Q: What does DFT (PBEsol) give for BeZn4S4Te (R3m, rhombohedral) (-2.4% uniaxial strain along [11-20])?
A: The energy relative to the unstrained cell is 3.373 meV/atom and the uniaxial stress, positive in tension is -2.283 GPa.

Task: estimate the DFT-LDA result for Cs2SrPb2Se4 (C2/m, monoclinic) (-1.5% biaxial strain in the (001) plane).
Answer: energy relative to the unstrained cell 2.414 meV/atom and mean in-plane stress, positive in tension -0.792 GPa

Q: What does r2SCAN meta-GGA give for Cs2SrF4 (I4/mmm, tetragonal) (+0.5% biaxial strain in the (001) plane)?
A: The energy relative to the unstrained cell is 0.272 meV/atom and the mean in-plane stress, positive in tension is 0.359 GPa.

Q: What does GFN1-xTB (tight binding) give for B1 GaN (-1% uniaxial strain along [001])?
A: The energy relative to the unstrained cell is 0.612 meV/atom and the uniaxial stress, positive in tension is -1.869 GPa.

Task: estimate the PET-OMAD-S+D3(BJ) (machine-learned potential) result for SiTe (Cmc21, orthorhombic) (-1% biaxial strain in the (010) plane) (remark: doubtful: it relaxed to a cell whose proportions differ from the given one's by over 8%).
Answer: energy relative to the unstrained cell 1.209 meV/atom and mean in-plane stress, positive in tension -0.773 GPa

Task: estimate the PET-OMat-S+D3(BJ) (machine-learned potential) result for Ba2SeH2 (I4/mmm, tetragonal) (+0.5% biaxial strain in the (100) plane).
Answer: energy relative to the unstrained cell 0.287 meV/atom and mean in-plane stress, positive in tension 0.387 GPa

Task: estimate the BEEF-vdW result for B19 MoRh (Pmma, orthorhombic) (+2.4% uniaxial strain along [010]) (remark: doubtful).
Answer: energy relative to the unstrained cell 10.13 meV/atom

Q: What does r2SCAN meta-GGA give for Cs2PbBrI3 (Immm) (+1.6% biaxial strain in the (001) plane)?
A: The energy relative to the unstrained cell is 2.600 meV/atom and the mean in-plane stress, positive in tension is 0.483 GPa.